DFT results

crystal; system; functional; remark; result
copper solute at the Σ11[11̄0](113) symmetrical tilt grain boundary in face-centered cubic iridium; 1 solute atom per 0.86 nm²; r2SCAN; not checked against measurements; surface segregation energy from a substitutional site in bulk Ir, solute left at its as-cleaved site (negative if bound) -0.75 eV
thorium at the coincidence-lattice interface of iridium (111) with the nitrogen-terminated (111) face of TiN; one solute per 1.02 nm² of interface, lattice-matched at 16:13 surface cells with a 13.9° twist, mismatch strain of 0.8% and 0.8% taken up by TiN; r2SCAN; "not checked against measurements; an idealized interface, with no sites tried inside the TiN"; free-surface segregation energy of a solute from a substitutional site in bulk Ir to the Ir fracture surface (negative if bound) -5.55 eV